The N_{O} defect (5-fold site) in YbCrO3 orthochromite (1 in 24) was studied in PBEsol+SOC (remark: 4f moments left out), where its net magnetic moment of the simulation cell (spin only) equals 22.99 μB, its largest local spin magnetic moment μ_spin equals 2.725 μB and its magnitude of the largest atomic orbital magnetic moment equals 0.032 μB. Within rVV10, a neutral H interstitial in MnGeCl4 [C2/m] (36-atom cell) is found to have a net magnetic moment of the simulation cell (spin only) of 29 μB and a largest local spin magnetic moment μ_spin of 4.396 μB. The Bi_{V} defect in trirutile Ta2VO6 (1 in 4) was studied in GAM (remark: not the ground state; doubtful: the moment doesn't fit the electron count, so bands are partly filled on this k-mesh), where its net magnetic moment of the simulation cell (spin only) equals 9.559 μB and its largest local spin magnetic moment μ_spin equals 2.524 μB. Within hybrid DFT (HSE06), the Ti_{Fe} defect in LiLa2FeO6 [R-3] (1 in 4) (remark: not the ground state; doubtful) is found to have a net magnetic moment of the simulation cell (spin only) of 10 μB. The N_{O} defect (next to 2 Ge and 1 Pd) in a sheet of Pd2GeO6 (1 in 30) was studied in DFT (PBEsol), where its net magnetic moment of the simulation cell (spin only) equals 1 μB and its largest local spin magnetic moment μ_spin equals 0.560 μB. Within DFT (PBEsol), the Ru_{Ta} defect in M'-type YTaO4 (1 in 4) is found to have a net magnetic moment of the simulation cell (spin only) of 3 μB. The F_{i}^× defect in ZnCN2 [R-3m] (32-atom cell) was studied in DFT (r2SCAN) (remark: doubtful), where its net magnetic moment of the simulation cell (spin only) equals 1 μB and its largest local spin magnetic moment μ_spin equals 0.255 μB. The Zr_{Ga} defect (2-fold site) in FeGa3 [P4_2/mnm] (1 in 24) was studied in DFT (PBEsol) (remark: doubtful: the moment doesn't fit the electron count, so bands are partly filled on this k-mesh), where its net magnetic moment of the simulation cell (spin only) equals 0.837 μB and its largest local spin magnetic moment μ_spin equals 0.170 μB. Within r2SCAN+D3(BJ)-ATM, V substituting for In in CdIn2O4 [I41/amd] (1 in 8) (remark: doubtful: the moment doesn't fit the electron count, so bands are partly filled on this k-mesh) is found to have a net magnetic moment of the simulation cell (spin only) of 1.889 μB and a largest local spin magnetic moment μ_spin of 1.568 μB. Within WC, the Rb_{Sr} defect in SrGe2O5 [C2/c] (1 in 4) is found to have a net magnetic moment of the simulation cell (spin only) of 1 μB and a largest local spin magnetic moment μ_spin of 0.565 μB. Within DFT (r2SCAN), the As_{Ni} defect in ilmenite NiTiO3 [R-3] (1 in 8) (remark: not the ground state) is found to have a net magnetic moment of the simulation cell (spin only) of 13 μB and a largest local spin magnetic moment μ_spin of 1.633 μB. N substituting for O (next to 1 Bi and 2 Ga) in GaBiO4 [Cmmm] (1 in 16) was studied in DFT (r2SCAN), where its net magnetic moment of the simulation cell (spin only) equals 1 μB and its largest local spin magnetic moment μ_spin equals 0.660 μB. The Zn_{Sc}^× defect (5-fold site) in Sc2Zn2O5 [R3m] (36-atom cell) was studied in DFT (PBEsol) (remark: doubtful: the moment doesn't fit the electron count, so bands are partly filled on this k-mesh), where its net magnetic moment of the simulation cell (spin only) equals 0.813 μB and its largest local spin magnetic moment μ_spin equals 0.140 μB. The Ni_{Mn} defect in MnBiAsO5 [P-1] (1 in 4) was studied in DFT (r2SCAN), where its net magnetic moment of the simulation cell (spin only) equals 3 μB and its largest local spin magnetic moment μ_spin equals 4.341 μB. Within PBEsol0, Bi substituting for Mo (site 1 of 3) in WMo3SSe7 [P3m1] (1 in 12) (remark: doubtful: the moment doesn't fit the electron count, so bands are partly filled on this k-mesh) is found to have a net magnetic moment of the simulation cell (spin only) of 1.5 μB and a largest local spin magnetic moment μ_spin of 0.317 μB. Within r2SCAN+D3(BJ), N substituting for O in CaOF [C2/m] (12.5% N) is found to have a net magnetic moment of the simulation cell (spin only) of 1 μB and a largest local spin magnetic moment μ_spin of 0.392 μB. Within mTASK, the v_{Ga}^× defect (site 1 of 8) in Ga8Se3S5 [P1] (32-atom cell) (remark: doubtful) is found to have a net magnetic moment of the simulation cell (spin only) of 1 μB. Within LDA+U, a vanadium-on-antimony substitution (3-fold site) in stibnite Sb2S3 [Pnma] (12.5% V) is found to have a net magnetic moment of the simulation cell (spin only) of 2 μB and a largest local spin magnetic moment μ_spin of 1.964 μB. The v_{Br}^× defect (site 1 of 2) in FrNbOBr4 [C2] (35-atom cell) was studied in DFT (PBEsol), where its net magnetic moment of the simulation cell (spin only) equals 1 μB. In substituting for Sn (next to 6 S) in Hf2Sn2S7Se [P3m1] (1 in 6) was studied in r2SCAN+D3(BJ), where its net magnetic moment of the simulation cell (spin only) equals 0.973 μB and its largest local spin magnetic moment μ_spin equals 0.095 μB. The Sc_{W} defect in WO3 [P-42_1m] (1 in 8) was studied in DFT (PBEsol), where its net magnetic moment of the simulation cell (spin only) equals 2.994 μB and its largest local spin magnetic moment μ_spin equals 0.645 μB. Within PBEsol+U, Zn substituting for Cu in MgCu2F8 [I422] (1 in 8) is found to have a net magnetic moment of the simulation cell (spin only) of 1 μB and a largest local spin magnetic moment μ_spin of 0.194 μB. Within r2SCAN+D3(BJ), the Te_{I} defect in Sr2H2BrI [P4mm] (1 in 8) is found to have a net magnetic moment of the simulation cell (spin only) of 1 μB and a largest local spin magnetic moment μ_spin of 0.579 μB. Ga substituting for Cu in CuBC4N4 [P-43m] (1 in 4) was studied in DFT (PBEsol), where its net magnetic moment of the simulation cell (spin only) equals 2 μB and its largest local spin magnetic moment μ_spin equals 0.078 μB.